First-principles data

| formula | space group | method | bulk elastic modulus [GPa] |
|---|---|---|---|
| orthorhombic CuGaSSe | Aem2 | PET-OMAD-S (machine-learned potential) | 72 |